Simulation summary

According to HSE06, rhombohedral KCoF<sub>4</sub> (R3m, #160) has a calculated band gap of 2.97 eV.

At the r²SCANh level, trigonal SrAlGeH (P3m1, #156) shows a calculated band gap of 1.41 eV.

At the r²SCAN level, monoclinic K<sub>3</sub>Cd<sub>2</sub>IrO<sub>6</sub> (C2/m, #12) shows a calculated band gap of 0.00 eV.

At the HSE06 level, tetragonal Cu<sub>2</sub>Be<sub>7</sub>Te<sub>8</sub> (P-4m2, #115) shows a calculated band gap of 1.82 eV.

According to r²SCAN, orthorhombic Ba<sub>7</sub>O<sub>2</sub>(O<sub>2</sub>)<sub>5</sub> (Cmcm, #63) has a calculated band gap of 2.19 eV.

According to r²SCAN, orthorhombic Pb<sub>2</sub>O(O<sub>2</sub>) (Pcc2, #27) has a calculated band gap of 1.84 eV.

At the HSE06 level, tetrarooseveltite (BiAsO<sub>4</sub>) shows a calculated band gap of 4.42 eV.

At the r²SCAN+rVV10 level, RbAu2Br6Cl (Cc) (no spin) shows a calculated band gap of 0.89 eV.

At the r²SCAN level, cubic RbNiFeF<sub>6</sub> (F-43m, #216) shows a calculated band gap of 1.92 eV.

According to r²SCAN+U, monoclinic Rb<sub>2</sub>LiNiF<sub>6</sub> (C2/m, #12) has a calculated band gap of 0.98 eV.

According to HSE06, rhombohedral ordered KSn<sub>0.5</sub>Ge<sub>0.5</sub>F<sub>3</sub> (R3, #146) has a calculated band gap of 5.37 eV.

According to HSE06, cubic CuAlS<sub>2</sub> (F-43m, #216) has a calculated band gap of 0.41 eV. Measurements on CuAlS2 (chalcopyrite, I-42d) find a band gap of 3.46 eV.